First-principles data

TiPt3Se8 [P-3m1] by optB88-vdW -> density of states within about 0.4 eV of the Fermi level 0.285 states/eV per atom
intermetallic Ta₂Mo [#129], W on the Mo site, sublattice concentration 1/8 by r2SCAN -> density of states within about 0.4 eV of the Fermi level 0.883 states/eV per atom
ZrNi₂Si₂ (zirconium nickel silicide) [#139] by HSEsol -> density of states within about 0.4 eV of the Fermi level 0.387 states/eV per atom
ordered Mg₀.₈Zn₀.₂Cu [#123], neutral vacancy on the Mg sublattice (8-fold site), 40-atom simulation cell by PBEsol -> density of states within about 0.4 eV of the Fermi level 0.304 states/eV per atom